{"compound": "WSTe", "space_group": "Pm", "system": "sheet, 2 layers", "method": "mTASK", "electron affinity [eV]": 3.35}
{"compound": "In4P3As", "space_group": "P3m1", "system": "(11-20) surface, 8.4 Å film", "method": "PBEsol+D3(BJ)", "electron affinity [eV]": 3.84}
{"compound": "Cd2MgS2Se", "space_group": "Imm2", "system": "(100)-oriented surface, 10.4 Å thick film", "method": "LDA", "electron affinity [eV]": 4.48}
{"compound": "Al3InP2Sb2", "space_group": "R3m", "system": "(11-20)-oriented surface, 8.4 Å thick film", "method": "PBEsol", "electron affinity [eV]": 4.21}